gas-phase reaction AsH2I → AsH2 + I / a collision-limit estimate on ωB97M(2)//PBE0-D3(BJ) (remark: not checked against measurements) / log10 of an upper bound on the high-pressure rate constant in s⁻¹ (200 °C) -6.4 / log10 of an upper bound on the high-pressure rate constant in s⁻¹ (300 °C) -2.5 / log10 of an upper bound on the high-pressure rate constant in s⁻¹ (400 °C) 0.2
gas-phase reaction Mg(iPr-fmd)2 → Mg(iPr-fmd) + iPr-fmd, iPr-fmd: N,N'-diisopropylformamidinato / a collision-limit estimate on r2SCAN-D4//PBE0-D3(BJ) (remark: not checked against measurements) / log10 of an upper bound on the high-pressure rate constant in s⁻¹ (200 °C) -25.3 / log10 of an upper bound on the high-pressure rate constant in s⁻¹ (300 °C) -17.1 / log10 of an upper bound on the high-pressure rate constant in s⁻¹ (400 °C) -11.4
gas-phase reaction TaF4(OEt) → TaF3(OEt) + F / a collision-limit estimate on r2SCAN-D4//PBE0-D3(BJ) (remark: not checked against measurements) / log10 of an upper bound on the high-pressure rate constant in s⁻¹ (200 °C) -47.8 / log10 of an upper bound on the high-pressure rate constant in s⁻¹ (300 °C) -36.5 / log10 of an upper bound on the high-pressure rate constant in s⁻¹ (400 °C) -28.5
gas-phase reaction GaMe2(NSi2H6) → GaMe2 + NSi2H6, NSi2H6: disilylamido / a collision-limit estimate on ωB97M(2)//PBE0-D3(BJ) (remark: not checked against measurements) / log10 of an upper bound on the high-pressure rate constant in s⁻¹ (200 °C) -27.8 / log10 of an upper bound on the high-pressure rate constant in s⁻¹ (300 °C) -19.5 / log10 of an upper bound on the high-pressure rate constant in s⁻¹ (400 °C) -13.8
gas-phase reaction MoO2 → MoO + O / a collision-limit estimate on CCSD(T)//PBE0-D3(BJ) (remark: not checked against measurements; a large T1 diagnostic) / log10 of an upper bound on the high-pressure rate constant in s⁻¹ (200 °C) -52.4 / log10 of an upper bound on the high-pressure rate constant in s⁻¹ (300 °C) -40.3 / log10 of an upper bound on the high-pressure rate constant in s⁻¹ (400 °C) -31.8
gas-phase reaction SiCl3(OSiH3) → SiCl2(OSiH3) + Cl / a collision-limit estimate on ωB97M(2)//PBE0-D3(BJ) (remark: not checked against measurements) / log10 of an upper bound on the high-pressure rate constant in s⁻¹ (200 °C) -34.4 / log10 of an upper bound on the high-pressure rate constant in s⁻¹ (300 °C) -25.3 / log10 of an upper bound on the high-pressure rate constant in s⁻¹ (400 °C) -19.0
gas-phase reaction GaBr3(C2H4) → GaBr3 + C2H4 / a collision-limit estimate on r2SCAN-D4//PBE0-D3(BJ) (remark: not checked against measurements; a ligand is only loosely held) / log10 of an upper bound on the high-pressure rate constant in s⁻¹ (200 °C) 12.7
gas-phase reaction Sn(iPr)4 → Sn(iPr)3 + iPr / a collision-limit estimate on r2SCAN-D4//PBE0-D3(BJ) (remark: not checked against measurements) / log10 of an upper bound on the high-pressure rate constant in s⁻¹ (200 °C) -3.4 / log10 of an upper bound on the high-pressure rate constant in s⁻¹ (300 °C) 0.8 / log10 of an upper bound on the high-pressure rate constant in s⁻¹ (400 °C) 3.7